DFT results

| compound | space group | case | functional | result |
|---|---|---|---|---|
| WB4 | P6_3/mmc | - | PBEsol | resistivity at 300 K 11.8 μΩ cm |
| NbTe2Br2 | P-1 | +4.5% (001) biaxial strain | PET-OMat-S+D3(BJ) (machine-learned potential) | volume 29.8 Å³/atom |
| CaIrNiP2 | I-4m2 | - | MACE-MPA-0 (machine-learned potential) | shear modulus (Hill average) 43.97 GPa; Young's modulus (Hill average) 113.4 GPa; elastic constant C11 209.6 GPa; elastic constant C12 51.94 GPa; elastic constant C13 64.40 GPa; elastic constant C33 89.79 GPa |
| Rb2VF4 | I4/mmm | +0.5% biaxial strain in the (001) plane | r2SCAN | volume 17.2 Å³/atom |